ScSeS (C2/m), temperature: 300 K; r2SCAN; cubic anharmonic force as a percentage of the harmonic force at classical thermal displacements: 19; four-phonon percentage of the total scattering rate of heat-carrying phonons: 10; percent of lattice heat conduction due to interband phonon tunneling: 2
Ga$_{4}$SiO$_{8}$ (C2/m), temperature: 600 K; r2SCAN; cubic anharmonic force as a percentage of the harmonic force at classical thermal displacements: 18; four-phonon percentage of the total scattering rate of heat-carrying phonons: 11; percent of lattice heat conduction due to interband phonon tunneling: 14
KAlSiS$_{4}$ (I$\bar{4}$), temperature: 300 K; r2SCAN+rVV10; cubic anharmonic force as a percentage of the harmonic force at classical thermal displacements: 17; four-phonon percentage of the total scattering rate of heat-carrying phonons: 23; percent of lattice heat conduction due to interband phonon tunneling: 17
Sr$_{2}$Ta$_{2}$O$_{7}$ (strontium pyrotantalate) (C2/m), temperature: 300 K; r2SCAN; cubic anharmonic force as a percentage of the harmonic force at classical thermal displacements: 15; four-phonon percentage of the total scattering rate of heat-carrying phonons: 15; percent of lattice heat conduction due to interband phonon tunneling: 8
wurtzite-stannite Cu$_{2}$CdSiS$_{4}$, temperature: 600 K; r2SCAN; cubic anharmonic force as a percentage of the harmonic force at classical thermal displacements: 29; four-phonon percentage of the total scattering rate of heat-carrying phonons: 23; percent of lattice heat conduction due to interband phonon tunneling: 11
Ni$_{3}$(AsO$_{4}$)$_{2}$ (nickel arsenate) (P$\bar{1}$), temperature: 600 K; r2SCAN+U; cubic anharmonic force as a percentage of the harmonic force at classical thermal displacements: 21; four-phonon percentage of the total scattering rate of heat-carrying phonons: 20; percent of lattice heat conduction due to interband phonon tunneling: 22
InSbS (C2/m), temperature: 300 K; r2SCAN+rVV10; cubic anharmonic force as a percentage of the harmonic force at classical thermal displacements: 19; four-phonon percentage of the total scattering rate of heat-carrying phonons: 11; percent of lattice heat conduction due to interband phonon tunneling: 1
VWSe$_{2}$S$_{2}$ (P$\bar{6}$m2), temperature: 300 K; r2SCAN+rVV10; cubic anharmonic force as a percentage of the harmonic force at classical thermal displacements: 13; four-phonon percentage of the total scattering rate of heat-carrying phonons: 4; percent of lattice heat conduction due to interband phonon tunneling: 0.00
NiSeO$_{4}$ (nickel selenate) (Cmcm), temperature: 600 K; r2SCAN+U; cubic anharmonic force as a percentage of the harmonic force at classical thermal displacements: 20; four-phonon percentage of the total scattering rate of heat-carrying phonons: 8; percent of lattice heat conduction due to interband phonon tunneling: 7
ordered GaSb$_{0.75}$As$_{0.25}$ (I$\bar{4}$2m), temperature: 600 K; r2SCAN+rVV10; cubic anharmonic force as a percentage of the harmonic force at classical thermal displacements: 24; four-phonon percentage of the total scattering rate of heat-carrying phonons: 20; percent of lattice heat conduction due to interband phonon tunneling: 2
SbSeI (antimony selenoiodide) (Pnma), temperature: 300 K; r2SCAN+rVV10; cubic anharmonic force as a percentage of the harmonic force at classical thermal displacements: 17; four-phonon percentage of the total scattering rate of heat-carrying phonons: 12; percent of lattice heat conduction due to interband phonon tunneling: 7
Cr$_{3}$O$_{4}$ (chromium(II,III) oxide) (I4$_{1}$/amd), temperature: 300 K; r2SCAN+U; cubic anharmonic force as a percentage of the harmonic force at classical thermal displacements: 16; four-phonon percentage of the total scattering rate of heat-carrying phonons: 5; percent of lattice heat conduction due to interband phonon tunneling: 3
Zn$_{3}$BeS$_{4}$ (I$\bar{4}$2m), temperature: 300 K; r2SCAN; cubic anharmonic force as a percentage of the harmonic force at classical thermal displacements: 19; four-phonon percentage of the total scattering rate of heat-carrying phonons: 9; percent of lattice heat conduction due to interband phonon tunneling: 1
CoV3O8 (P1), at 300 K; r2SCAN+U; cubic anharmonic force as a percentage of the harmonic force at classical thermal displacements: 15; four-phonon percentage of the total scattering rate of heat-carrying phonons: 9; percent of lattice heat conduction due to interband phonon tunneling: 15
SrRuIrO$_{6}$ (P312), temperature: 600 K; r2SCAN; cubic anharmonic force as a percentage of the harmonic force at classical thermal displacements: 25; four-phonon percentage of the total scattering rate of heat-carrying phonons: 10; percent of lattice heat conduction due to interband phonon tunneling: 11
CuZnCr$_{4}$S$_{8}$ (F$\bar{4}$3m), temperature: 600 K; r2SCAN; cubic anharmonic force as a percentage of the harmonic force at classical thermal displacements: 25; four-phonon percentage of the total scattering rate of heat-carrying phonons: 10; percent of lattice heat conduction due to interband phonon tunneling: 4
Cu2Te2O5Br2 (P-4), at 300 K; r2SCAN; cubic anharmonic force as a percentage of the harmonic force at classical thermal displacements: 18; four-phonon percentage of the total scattering rate of heat-carrying phonons: 15; percent of lattice heat conduction due to interband phonon tunneling: 26
MgZrRhAl (F-43m), at 300 K; r2SCAN; cubic anharmonic force as a percentage of the harmonic force at classical thermal displacements: 12; four-phonon percentage of the total scattering rate of heat-carrying phonons: 4; percent of lattice heat conduction due to interband phonon tunneling: 3
ordered Ba$_{0.5}$Sr$_{0.25}$Ca$_{0.25}$Te (P2/m), temperature: 300 K; r2SCAN+rVV10; cubic anharmonic force as a percentage of the harmonic force at classical thermal displacements: 20; four-phonon percentage of the total scattering rate of heat-carrying phonons: 11; percent of lattice heat conduction due to interband phonon tunneling: 3
InGa$_{2}$CrS$_{6}$ (C2/c), temperature: 300 K; r2SCAN; cubic anharmonic force as a percentage of the harmonic force at classical thermal displacements: 18; four-phonon percentage of the total scattering rate of heat-carrying phonons: 19; percent of lattice heat conduction due to interband phonon tunneling: 11
Zn$_{2}$GaCr$_{3}$Se$_{8}$ (R$\bar{3}$m), temperature: 600 K; r2SCAN; cubic anharmonic force as a percentage of the harmonic force at classical thermal displacements: 24; four-phonon percentage of the total scattering rate of heat-carrying phonons: 10; percent of lattice heat conduction due to interband phonon tunneling: 7
CaP (calcium monophosphide) (P$\bar{6}$2m), temperature: 600 K; r2SCAN; cubic anharmonic force as a percentage of the harmonic force at classical thermal displacements: 29; four-phonon percentage of the total scattering rate of heat-carrying phonons: 12; percent of lattice heat conduction due to interband phonon tunneling: 10
NaNbO2 (P63/mmc), at 300 K; r2SCAN; cubic anharmonic force as a percentage of the harmonic force at classical thermal displacements: 12; four-phonon percentage of the total scattering rate of heat-carrying phonons: 6; percent of lattice heat conduction due to interband phonon tunneling: 0.00
LiCaAs (Pnma), temperature: 300 K; r2SCAN; cubic anharmonic force as a percentage of the harmonic force at classical thermal displacements: 17; four-phonon percentage of the total scattering rate of heat-carrying phonons: 10; percent of lattice heat conduction due to interband phonon tunneling: 3